DFT results

r²SCAN+rVV10 predicts that triclinic C$_{22}$H$_{40}$N$_2$O$_4$ [P-1] has an energy offset between the first and second valence bands of 0.02 eV. r²SCAN+rVV10 shifted to the HSE06 gap predicts that tetragonal RbCdBrCl$_2$ [P4/mmm] has a static index of refraction (electronic only) of 1.80, a high-frequency dielectric constant of 3.23, a n at 589 nm of 1.84, a long-wavelength birefringence of 0.040, a 589 nm birefringence of 0.050 and an Abbe number of 25. r²SCAN+rVV10 gives rhombohedral KCeSeS [R3m] a spontaneous magnetization of 0.097 T. r2SCAN predicts that orthorhombic YScPdAu [Amm2] has a g(E$_F$) of 0.60 per eV per atom. r²SCAN+rVV10 shifted to the HSE06 gap gives monoclinic CsPuGeS$_3$ [P2$_1$/m] a static index of refraction (electronic only) of 2.45, a high-frequency dielectric constant of 5.98, a n at 589 nm of 2.65, a long-wavelength birefringence of 0.487, a 589 nm birefringence of 0.768 and an E$_{onset}$ (direct absorption, α = 1/μm) of 1.61 eV. r2SCAN predicts that tetragonal BaAg$_2$BS$_4$ [I-42m] has an unscreened plasma frequency of 2.26 eV, an RMS Fermi velocity of 2.81 ×10⁵ m/s, a ρ·λ of 30.3 ×10⁻¹⁶ Ω m², a lowest plasma frequency ω$_p$ of 2.21 eV, a maximum plasma energy ħω_p of 2.29 eV and a resistivity × MFP along the best axis of 29.6 ×10⁻¹⁶ Ω m². r2SCAN predicts that SrGaGe [P-6m2] has an electric field gradient (EFG) V$_{zz}$ at strontium nuclei of 1.78 ×10²¹ V/m², an EFG asymmetry parameter η at the Sr site of 0.00, an unsigned quadrupole coupling constant (QCC) of Sr of 13.1 MHz, a highest-frequency Sr NQR line of 2.19 MHz, an electric field gradient (EFG) V$_{zz}$ at gallium nuclei of -1.19 ×10²¹ V/m² and an EFG asymmetry parameter η at the Ga site of 0.00. r2SCAN gives monoclinic CaPt$_3$Si$_2$ [C2/m] an unscreened plasma frequency of 3.25 eV, an RMS Fermi velocity of 4.44 ×10⁵ m/s, a ρ·λ of 22.3 ×10⁻¹⁶ Ω m², a lowest plasma frequency ω$_p$ of 2.03 eV, a maximum plasma energy ħω_p of 3.95 eV and a resistivity × MFP along the best axis of 15.2 ×10⁻¹⁶ Ω m². r2SCAN predicts that rhombohedral Mg$_4$PdAg$_2$ [R-3m] has an average Bader volume of Mg of 7.2 Å³, an average Bader volume of Pd of 29.2 Å³ and an average Bader volume of Ag of 37.9 Å³. r2SCAN predicts that rhombohedral La$_4$MgAl$_2$ [R-3m] has a Re ε$_r$ at 633 nm wavelength of -0.52 and a dielectric loss factor ε″ at 633 nm wavelength of 20. r2SCAN gives monoclinic Ti$_6$ON$_5$ [C2/m] a reflectivity (450 nm) of 56 %, a reflectivity (550 nm) of 74 %, a reflectivity (633 nm) of 80 % and a reflectivity (650 nm) of 80 %. r2SCAN predicts that orthorhombic Sc$_6$Ru$_5$Si [Cmmm] has a ρλ along the worst axis of 17.1 ×10⁻¹⁶ Ω m².